Simulation summary

With GGA-PBEsol, we obtain for Sc substituting for Ti in GeTiO4 (space group Cmmm) (1 in 4) a calculated width of the largest electronic gap close to EF of 1.522 eV and a calculated E_gap (HOMO-LUMO) of 0.000 eV.

With LDA, we obtain for the (11-20) In2NP surface (space group R3m) (7.6 Å slab) a calculated energy gap of 0.59 eV.

With LDA, we obtain for the (10-10) CoNi2Si6 surface (space group P-3m1) (13.2 Å slab) a calculated energy gap of 0.00 eV.

With GGA-PBE, we obtain for ordered YSc2Al0.5In0.5N4 (space group P-1) a mass density of 5.200 g/cm^3, a mean NN distance of 2.231 Å, a cell parameter a of 5.629 Å, a cell parameter along the b axis of 6.508 Å, a unit-cell parameter c of 6.510 Å and a mean In–neighbor distance (6 nearest neighbors) of 2.358 Å.

Calculations on a neutral arsenic vacancy defect (VAs) (site 1 of 6) in GaAl2As3 (space group Cm) (36 atoms/cell) with B3LYP yield a calculated width of the largest electronic gap close to EF of 1.015 eV and a calculated E_gap (HOMO-LUMO) of 0.000 eV.

Calculations on the (111) Cu3Au-type LiAu3 surface (6.9 Å slab) with RPBE+D3 (remark: doubtful) yield a N(E) within ~0.2 eV of EF of 0.424 states/eV per atom.

Experiment gives bulk HgSe (F-43m) a band gap of 0.0 eV (zero-gap material). Calculations on the (10-10) cinnabar-type HgSe surface (9.8 Å slab) with GGA-PBE yield a calculated energy gap of 1.02 eV.

Calculations on ordered Si0.75Ge0.25O2 (space group P3m1) with GGA-PBE yield a volume per atom of 18.3 A^3/atom.

With GGA-PBEsol, we obtain for the (110) CsRbPt3S4 surface (space group Fmm2) (8.3 Å slab) a surface energy per unit area of 0.91 J m-2.

Calculations on substitutional tantalum on the zirconium site (TaZr) in ZrTi2 (space group P-6m2) (site fraction 1/12) with PET-OMAD-S (machine-learned potential) yield a ΔE_sub of 0.10 eV.

Calculations on a 2D sheet of CaCl2 (space group R-3m) (1L nanosheet) with HSE06@PBE yield an ionization potential (IP) of 9.22 eV.

With GGA-PBE, we obtain for substitutional bismuth on the silicon site (BiSi) in ZnSiN2 (space group P3m1) (1 in every 9, with +1.2% equibiaxial strain parallel to (0001) in the ordered crystal's frame) a cell parameter a of 3.109 Å, a unit-cell parameter c of 5.296 Å, an average distance from the dopant atom to the nearest neighboring atom of 2.159 Å and a change in average atomic volume of 0.989 %.